Calculated properties

At the GFN1-xTB (tight binding) level, In4P3As in P3m1 (+1.6% uniaxial strain along [0001]) shows a volume per atom of 27.1 Å³ per atom.

According to DFT-r2SCAN, AlMo6Ge in Pm-3 has a formation energy of -0.22 eV atom⁻¹.

According to DFT-r2SCAN, In4As2NP in Cm (+2% [001] uniaxial strain) has a strain energy of 2.393 meV/atom and a σ_uniaxial (tensile > 0) of 1.605 GPa.

At the HSE12 level, trigonal BaSi2 in P-3m1 shows a calculated band-gap energy of 0.00 eV. In experiments on BaSi2 (phase not stated), the band gap is 1.3 eV (indirect, approximate).

According to WC, PbSnGe3Si3 in Pm ((001)-plane biaxial strain: -1.6%) has a strain energy of 5.865 meV/atom and an average in-plane normal stress (+ tensile, − compressive) of -2.345 GPa.

According to DFT-PBEsol, ZrYP2 in P4/mmm has a volume per atom of 19.7 Å³ per atom.

At the DFT (LDA) level, VReS3Te in P3m1 shows a formation energy of -0.67 eV atom⁻¹.

At the HISS+SOC level, ZnMgBa6O8 in R32 shows a lowest optical phonon frequency at Γ (imaginary shown as negative) of 58.55 cm⁻¹.

According to r2SCAN+SOC, Zn2AgCa in R3m has a volume per atom of 21.2 Å³ per atom.

At the OFR2 level, Pt2YSc in P4/mmm shows a density of states within about 0.2 eV of the Fermi energy of 0.575 states/eV per atom and an average Fermi velocity of 6.614 10⁵ m/s.

According to DFT-PBEsol, CdAlSbS in R3m has a G_Hill of 23.55 GPa, a Young's modulus (Voigt–Reuss–Hill average) of 61.76 GPa, a C11 of 91.49 GPa, a C12 of 37.00 GPa and a C13 of 33.30 GPa.

At the HSE12s level, AlAgAu2 in P4/mmm (at the lattice parameters of Au2AgZn) shows a calculated band-gap energy of 0.00 eV.

According to r2SCAN+D3(BJ)-ATM, ThCa2Te3S in Amm2 has a conduction-band effective mass of 0.52 mₑ.

At the LAK level, In2LiAsS2 in I-4m2 shows a conduction-band effective mass of 0.17 mₑ.

At the AM05 level, MoNbSi4 in C2/m (P = 6 GPa) shows a density of states within about 0.2 eV of the Fermi energy of 0.276 states/eV per atom.

According to DFT-r2SCAN, CuIrZr in Cmcm (P = 20 GPa) has a lowest optical phonon frequency at Γ (imaginary shown as negative) of 98.76 cm⁻¹.

At the DFT-HSE06 level, InZn2CuSr in Imm2 shows a calculated band-gap energy of 0.00 eV.

At the DFT-r2SCAN level, Sc3InY2O6 in C2/m shows an average distance between Y and its 6 nearest neighbours of 2.298 Å and an average distance between In and its 6 nearest neighbours of 2.218 Å.

According to WC, Pt2NaSe3 in R-3m has a calculated lowest direct bandgap of 0.647 eV.

According to DFT-r2SCAN, HfK2F4Br2 in C2/m has a volume per atom of 26.7 Å³ per atom.

At the PET-OMat-S (machine-learned potential) level, In2YRbF6 in R3 (P = 3 GPa) (remark: without LO-TO splitting) shows a maximum zone-center phonon frequency (no LO-TO splitting) of 450 cm⁻¹.

At the PBEsol+D3(BJ) level, Au2RbCs3P2 in Pm shows a formation energy of -0.54 eV atom⁻¹.

At the BEEF-vdW level, InSr3O in Pm-3m (remark: without LO-TO splitting) shows a maximum zone-center phonon frequency (no LO-TO splitting) of 216 cm⁻¹.

At the TASK level, zinc-blende MgSe in F-43m (+2% biaxial strain in the (110) plane) shows a calculated band-gap energy of 4.83 eV. Measurements on unstrained MgSe (zinc blende, F-43m) find a band gap of 4.05 eV (300 K).

According to DFT-r2SCAN, rock-salt TiN in Fm-3m (+1.2% shear strain between [001] and [110]) has an electron-phonon coupling parameter of 0.755 and a mean free path of electrons at room temperature of 3.766 nm.

At the SevenNet-l3i5 (machine-learned potential) level, InYOSe2 in P4/nmm shows a lowest optical phonon frequency at Γ (imaginary shown as negative) of 19.83 cm⁻¹.

According to DFT-PBEsol, WNbVP3 in R3 has a volume per atom of 14.3 Å³ per atom.

According to rVV10, TaS2 in R-3m (-1.6% [1-100] uniaxial strain) has a density of states within about 0.2 eV of the Fermi energy of 0.525 states/eV per atom, an average Fermi velocity of 5.049 10⁵ m/s, a strain energy of 2.384 meV/atom and a σ_uniaxial (tensile > 0) of -2.389 GPa.

According to DFT-r2SCAN, SnSi5P6 in Cm (remark: doubtful: it includes the strain energy of another functional's geometry) has a formation energy of -0.11 eV atom⁻¹.

At the DFT-HSE06 level, AlCo2Ta in Fm-3m ((001)-plane biaxial strain: -1.5%) shows a calculated band-gap energy of 0.00 eV.

At the DFT-PBEsol level, zincblende GaSb shows a compression modulus of 52 GPa. Experiment gives GaSb (F-43m) a bulk modulus of 56 GPa (zincblende).

According to DD-RSH-CAM, KAs4O6Br in P6/mmm has a calculated band-gap energy of 5.38 eV.